Calculations on CdZnSi2O6 [R3] with PW91 yield a m_e* of 0.32 m0.
Calculations on WVTaN3 [Amm2] with GGA-PBEsol yield an E_form of -1.02 eV atom⁻¹.
With r²SCAN, we obtain for HgZnMg2STe3 [Pmm2] (-1% (001) biaxial strain) a m_e* of 0.15 m0.
With PET-OMat-S (machine-learned potential), we obtain for MnGe2 [Fmmm] (remark: not the ground state) an E_form of -0.07 eV atom⁻¹.
With DFT-LDA, we obtain for GaZn4CdOs2 [R-3m] (at 4 gigapascals) a near-Fermi-level density of states (DOS, window half-width ≈ 0.2 eV) of 0.347 states/eV per atom.
Calculations on Cd4S2SeTe [Pm] (at 0.5 GPa) with GGA-PBE yield a calculated electronic band gap of 0.34 eV.
Calculations on Ga2Al5As7 [C2] (+3% biaxial strain in the (100) plane) with GGA-PBEsol yield a m_e* of 0.07 m0.
Calculations on LiO8 [C2/m] with DFT-LDA yield a near-Fermi-level density of states (DOS, window half-width ≈ 0.2 eV) of 0.345 states/eV per atom.
Calculations on TiO2-II (uniaxial ε_[001] = +1%, ε_⊥ = 0) with r²SCAN yield a strain energy per atom of 1.244 meV per atom and a σ (uniaxial, tension positive) of 3.888 GPa.
Calculations on TiSnPb2O6 [P4mm] (initial symmetry: Cm (No. 8)) with HSE yield a calculated electronic band gap of 3.49 eV.
Calculations on NiCuK4F8 [P4/mmm] with r²SCAN yield a maximum spin magnetic moment on a single atom of 1.780 μ_B.
Calculations on Sn2ZnCdO6 [R3] with GGA-PBEsol yield a Debye temperature derived from elastic moduli of 370.2 K.
With optB88-vdW, we obtain for PtNi2Co [P2/m] (with the lattice vectors of CoNi2Cu) a near-Fermi-level density of states (DOS, window half-width ≈ 0.2 eV) of 1.256 states/eV per atom, a mean carrier speed at the Fermi energy of 2.833 10⁵ m/s, a spin polarization P close to the Fermi level of -59.75 % and a maximum spin magnetic moment on a single atom of 1.470 μ_B.
Calculations on GeBi2Sb2Se7 [P3m1] with rVV10 yield a crystallographic density D_x of 6.327 g/cm3, a mean nearest-neighbor separation of 2.896 Å, a lattice parameter along the a axis of 4.160 Å, a c of 22.54 Å and a mean distance between the Se site and its first-shell neighbors of 2.968 Å.
With GGA-PBE, we obtain for NiSi [P63/mmc] (remark: doubtful: it includes the strain energy of another functional's geometry) an E − E(Pnma) of 481.2 meV per atom.
With r²SCAN, we obtain for a two-dimensional (2D) nanosheet of W2S3Se (remark: doubtful) a CBM depth below vacuum of 3.93 eV.
With DFT-LDA, we obtain for PbMg2PBr3 [P4/mmm] a lattice parameter along the a axis of 5.613 Å, a c of 5.641 Å, a crystallographic density D_x of 4.920 g/cm3 and a mean nearest-neighbor separation of 2.806 Å.
With GGA-PBEsol, we obtain for Nb4TaN5 [R-3m] (at 16 gigapascals) a relative volume variation of -4.223 %.
Calculations on B2 RhAl [Pm-3m] with SevenNet-0 (machine-learned potential) yield a compression modulus of 207 GPa.
Calculations on Cs2YAgCl6 [P4/mmm] (P4/mmm order with 67% unlike pairs) with PET-OMat-S+D3(BJ) (machine-learned potential) yield a volume of 31.0 Å3/atom.
Calculations on CuCo2Ti [P3m1] with EAM (force field) yield a volume of 13.0 Å3/atom.
With optB88-vdW, we obtain for Sn7SiC8 [P3m1] (on the lattice of Ge7SiC8) a calculated electronic band gap of 0.00 eV.
With MACE-MPA-0 (machine-learned potential), we obtain for Ni3Pd3FeMn [P2/m] a VRH shear modulus G of 75.08 GPa, a Hill Young's modulus E_H of 195.9 GPa, a Hill-averaged Poisson ratio of 0.305, a longitudinal acoustic velocity (polycrystalline average) of 5.306 km/s, a shear sound speed (polycrystalline) of 2.813 km/s and a Debye temperature derived from elastic moduli of 395.4 K.
With r²SCAN, we obtain for NbZrO4 [P-4m2] (+1.5% (001) biaxial strain) (remark: doubtful: the average over energy may be far from the value at the Fermi level itself, and can even change the other way) a near-Fermi-level density of states (DOS, window half-width ≈ 0.2 eV) of 0.646 states/eV per atom.
With r2SCAN+rVV10, we obtain for WMoO4 [P-6m2] a calculated E_g (direct) of 1.448 eV.
Calculations on FeCo3 [Pm-3m] with DFT-LDA (remark: not the ground state) yield a crystallographic density D_x of 9.947 g/cm3, a mean nearest-neighbor separation of 2.395 Å, a lattice parameter along the a axis of 3.387 Å and a mean Co-site bond distance (CN = 12) of 2.395 Å.
With GGA-PBE, we obtain for a two-dimensional (2D) nanosheet of ScSbSeSTe (+2% in-plane biaxial strain) a mean nearest-neighbor separation of 2.724 Å, a distance between the outermost atomic planes of 6.696 Å, a smallest first-neighbour distance of selenium of 2.665 Å and a d_max from Se to its first coordination shell of 2.844 Å.
Calculations on AlGaInSb3 [Imm2] (+1% (100) biaxial strain) with HSE06@PBE yield a calculated electronic band gap of 0.68 eV.
With WC, we obtain for FeCo [P4/nmm] a total magnetic moment per atom of 1.95 Bohr magnetons per atom. In the lab, FeCo (Pm-3m) shows a saturation moment per atom of 2.5 μB (0 K).
With r²SCAN, we obtain for CaKCO3F [P-6m2] (+2% (0001) biaxial strain, out-of-plane dimension fixed) a strain energy per atom of 4.038 meV per atom and an average of the two in-plane principal stresses (tension taken as positive) of 2.614 GPa.
Calculations on GeSi3O8 [P312] (38% unlike-species pairs, P312 ordering) with SevenNet-0+D3(BJ) (machine-learned potential) yield an energy relative to the P3 ordering of -0.708 meV per atom.
Calculations on CrCaO4 [I4_1/amd] (+1.5% (001) biaxial strain, out-of-plane dimension fixed) with GGA-PBE yield a m_e* of 1.45 m0.